Computed values

We ran RPBE + dilute-defect thermodynamics on an added Ta atom in Al3Ta (I4/mmm) (having taken the site of one Al, which it pushed off, D022 structure) (remark: not checked against measurements; a host atom left its site as it relaxed; may not be converged with the cell's size) and found that its effective E_f of the defect in stoichiometric material at low T is 5.04 eV.
When an added Si atom in NiSi2 (Fm-3m) (having taken the site of one Ni, which it pushed off) is calculated with RPBE + dilute-defect thermodynamics (remark: not checked against measurements; the real crystal may never be dilute in its defects), the effective E_f of the defect in stoichiometric material at low T is 3.29 eV.